At the HISS level, F on O's site in amorphous InGaZnO4 of low density (5.53 g/cm³) (mean over sites) (remark: a learned potential made the glass; not checked against measurements; some of its traps are shallow in r2SCAN, and may ionise in a larger cell) shows a transition level (+1/-1) below E$_c$ of -0.26 eV.